Computed values

## neodymium niobate (NdNbO4) in I4_1/amd
GGA-PBEsol results
PBEsol band gap excluding f states (at the Hubbard-I valence): 4.2 eV